First-principles data

Calculations on TaCoCu in Imma with DFT (PBEsol) yield an electronic DOS in a window of about ±0.2 eV centered on the Fermi energy of 1.202 states/eV per atom.